Calculated properties

crystal & symmetry & system & theory & remark & result \\
\hline
surface reaction Mo(NH$_3$)P(PF$_3$)(ads) → MoP(PF$_3$)(ads) + NH$_3$(ads) on Mo/N-terminated β-Mo$_2$N(001) & - & - & harmonic transition-state theory on RPBE//rev-vdW-DF2 & the program warned about an electronic state & log10 of the reverse rate coefficient in s⁻¹ per surface site at 300 °C, for unit coverages of the reacting species 9.1 \\
Mo(110) (clean) & - & band of the skeletal bend at CH bonded to two C and three Mo (the highest in wavenumber of 5 such; one mode per cell) at the reacting site after the step Pt(MeCp)Me3 → Pt(MeCp)Me2* + Me*, computational cell 1.1 nm² in area & rev-vdW-DF2 & not checked against measurements; other bonds also changed, which the equation doesn't show; the product may have lower forms & infrared intensity per cell for polarization perpendicular to the surface 0.3 km/mol \\
interstitial W in amorphous Al$_3$O$_3$N & - & E$_F$ halfway between the valence and conduction band edges & PBEsol on r2SCAN geometries & not checked against measurements; a learned potential made the glass; a higher charge may be more stable & equilibrium charge state 3 e \\
shorted thin-film capacitor of wurtzite-structured Al$_{0.67}$Sc$_{0.33}$N(0001) with Ti-terminated TiN(111) as top and bottom electrodes & - & 8 cation planes thick, ordered alloy with zigzag chains of the rarer cation, rock-salt TiN strained to fit the film, single domain, with Al in place of the metal of the electrode's first plane at its top interface, at the top electrode & RPBE on r2SCAN+rVV10 geometries & the same calculation in r2SCAN+rVV10 missed its lab check; the electrode is strained by up to 5.6%; an interface reacted; includes any change in the interface's bonding & change in electron Schottky barrier height on polarization reversal (P away from minus toward the electrode) -0.98 eV \\
TaN & No. 189 & titanium diffusion via vacancies, substitutional on the Ta site, paired with V_Ta & r2SCAN meta-GGA & not checked against measurements; activation energies built on it missed their lab check & migration energy in the (001) plane 3.84 eV; upper bound on the 3D migration barrier 4.03 eV; highest transition-state energy among the impurity hops, referenced to the ground-state impurity–vacancy complex 2.77 eV \\
interstitial Ga near the interface of amorphous HfO2 on amorphous In3GaZn2O8 & - & 0.0 Å into the amorphous In3GaZn2O8 from interface 2, bonded to 4 O at charge +3, bonded to 1 Ga + 3 O at charge +1 & HSE06 hybrid DFT & one site in one model; shallow levels aren't counted; includes a wider rearrangement of the stack & stable charge state across the a-In$_3$GaZn$_2$O$_8$ band gap 3 e \\
bare Si$_{0.5}$Ge$_{0.5}$(100) in the p(2×2) buckled-dimer reconstruction & - & Si atom (bonded to H and 3 C) of intact adsorbed SiHMe3, surface concentration Γ = 0.82 nm⁻² & r2SCAN ΔSCF on r2SCAN+rVV10 geometries & not checked against measurements; one random arrangement of the alloy & initial-state part of the Si 2p3/2 shift (relative to Si bonded to H and 3 C in gaseous SiHMe3) 2.04 eV \\
interstitial O near the interfaces of HfO$_2$ over SiO$_2$ on Si(001) & - & 0.8 Å into Si, measured from interface 1, the upper (001) Si face in contact with SiO$_2$, 2 Si bonds (q = 0), 2 Si bonds (q = -2) & HISS & one site in one model; shallow levels aren't counted; the defect moves or rebonds away from this site; its depth differs with its charge & preferred charge state for a Fermi level at the Si valence-band edge 0.00 e; stable charge state with the Fermi level at the conduction band minimum of Si -2 e \\
gas-phase reaction Mo(N(CH3)2)4 + Si(OH)(NH2)3 → Mo(OSi(NH2)3)(N(CH3)2)3 + HN(CH3)2 & - & second reactant: a molecular model of a silanol on nitride; surface modeled: silicon nitride & ωB97M-V//ωB97X-D3(BJ) & not checked against measurements; the new group bends back onto the metal, which a surface may not allow & ΔH$_r$(T = 298 K) -33.7 kJ mol⁻¹; reaction Gibbs free energy (T = 100 °C, p = 1 bar) -31.2 kJ mol⁻¹; reaction Gibbs free energy (T = 200 °C, p = 1 bar) -30.4 kJ mol⁻¹; reaction Gibbs free energy (T = 300 °C, p = 1 bar) -29.4 kJ mol⁻¹; reaction Gibbs free energy (T = 400 °C, p = 1 bar) -28.4 kJ mol⁻¹ \\
amorphous In-Ga oxide (In:Ga = 3:1) & - & H atom (neighbours Ga at 1.54 Å (which has 3 O); nearest O at 2.27 and 2.75 Å) at an O vacancy holding one H (charge 0; as H on metal; the missing O was bonded to 2 In and 1 Ga; nearest metals In at 2.0 Å, Ga at 2.2 Å, Ga at 2.9 Å, In at 3.3 Å and In at 3.6 Å) & HSE06 on r2SCAN geometries & not checked against measurements; a learned potential made the glass; it may ionize in a larger cell; this form is never the stable one in HSE06 & Fermi contact term of the ¹H hyperfine interaction 30.3 MHz; smallest-magnitude principal value of the ¹H hyperfine tensor 26.0 MHz; principal hyperfine parameter A$_{ii}$ of ¹H (second largest in magnitude) 27.2 MHz; A$_{max}$(¹H) (hyperfine principal value of largest magnitude) 37.6 MHz \\
a-GaZnO (Ga:Zn = 5:1) & - & O atom (bonded to 2 Ga and 1 Zn at 1.84 to 1.96 Å), melt-quench model no. 6, without defects & r2SCAN meta-GGA & such values missed their lab check; a learned potential made the glass & ¹⁷O quadrupolar coupling constant C_Q 3.77 MHz; quadrupolar asymmetry 0.49 \\
otherwise hydrogen-covered (0001) surface of AlN in its (2 × 2) reconstruction with nitrogen adatoms & - & reaction C2H5* + H* → C2H6(g) (recombinative desorption) at an adatom and the nearest rest atom (N-C2H5 and Al-H), slab model with a 1.00 nm² lateral cell & r2SCAN+rVV10 & - & transition-state interatomic distance of the C–H bond made in the reaction 2.08 Å; R(N-C) in the transition-state geometry, bond broken 3.33 Å; R(Al-H) in the transition-state geometry, bond broken 1.67 Å; lower bound on the size of the imaginary frequency along the reaction coordinate at the TS 354 cm-1 \\
a-GaZnO (Ga:Zn = 1:1) & - & O atom (bonded to 2 Ga and 2 Zn at 1.89 to 2.22 Å), melt-quench model no. 8, without defects & HSE06 on r2SCAN geometries & such values missed their lab check; a learned potential made the glass & ¹⁷O quadrupolar coupling constant C_Q 2.99 MHz \\
amorphous In-Ga-Zn-O (In:Ga:Zn = 2:1:1) & - & O atom (of those within 4 Å) whose 1s level changes most at interstitial H (charge -1) & HSE06 ΔSCF on r2SCAN geometries & not checked against measurements; a learned potential made the glass; some sites aren't minima in HSE06; some sites include a lasting rearrangement of the glass; most sites probably have a lower form & 1σ scatter in ΔE$_B$(O 1s) over 32 sites 0.40 eV \\
gaseous MoCp2(NH2)2 & - & name: diamidobis(cyclopentadienyl)molybdenum & G0W0@ωB97X-D3(BJ)//ωB97X-D3(BJ) & not checked against measurements & vertical ionization energy from occupied level 13 (counted from the HOMO, degenerate levels as one) 14.0 eV; vertical ionization energy from occupied level 14 (counted from the HOMO, degenerate levels as one) 15.1 eV; vertical ionization energy from occupied level 15 (counted from the HOMO, degenerate levels as one) 17.6 eV; vertical ionization energy from occupied level 16 (counted from the HOMO, degenerate levels as one) 17.9 eV; vertical ionization energy from occupied level 17 (counted from the HOMO, degenerate levels as one) 18.4 eV; vertical ionization energy from occupied level 18 (counted from the HOMO, degenerate levels as one) 22.6 eV \\
amorphous In-Ga-Zn-O (In:Ga:Zn = 1:3:6) & - & Zn atom (bonded to 3 O and 1 H; to 4 O without the defect; 1.69 Å from the defect) at an O vacancy holding one H (charge +1; as H on metal; the missing O was bonded to 1 Ga and 3 Zn; nearest metals Zn at 1.8 Å, Zn at 1.8 Å, Zn at 2.7 Å, Zn at 2.9 Å and Ga at 2.9 Å) & r2SCAN meta-GGA & not checked against measurements; a learned potential made the glass; includes a lasting rearrangement of the glass; without the cell's charged background, about 0.2 eV higher per unit of positive charge; with the core hole its sign may differ & initial-state Zn 1s binding energy relative to the average for zinc in the defect-free film 0.53 eV; ΔE$_B$(Zn 1s, initial state) with respect to the same site in the defect-free cell 0.25 eV \\